First-principles data

BaSe3 [Cmcm] by r2SCAN meta-GGA => lattice constant a 8.446 angstrom, b-axis lattice constant 10.80 angstrom, c lattice constant 6.009 angstrom, theoretical density 4.535 g cm⁻³, mean distance to the closest neighbouring atom 2.596 angstrom [lab value: BaSe3 (BaS3 type, P-421m): density = 5.52 g/cm³ (X-ray powder diffraction)]
LaCoNiAs2 [I-4m2], -3% uniaxial strain along [001] by DFT (PBEsol) => lattice constant a 4.102 angstrom, c lattice constant 9.796 angstrom, theoretical density 8.188 g cm⁻³, mean distance to the closest neighbouring atom 2.505 angstrom, shortest La–neighbor distance in the first coordination shell 3.194 angstrom, longest La bond length in the first coordination shell 3.194 angstrom
BaMg2O3 [Immm] by HSE06 hybrid DFT => lattice constant a 3.576 angstrom, b-axis lattice constant 4.170 angstrom, c lattice constant 10.58 angstrom, theoretical density 4.923 g cm⁻³, mean distance to the closest neighbouring atom 2.150 angstrom
SrAlO3 [Pm-3m] by r2SCAN meta-GGA => lattice constant a 3.797 angstrom, theoretical density 4.932 g cm⁻³, mean distance to the closest neighbouring atom 2.056 angstrom, Al–neighbour distance averaged over the 6 closest atoms 1.898 angstrom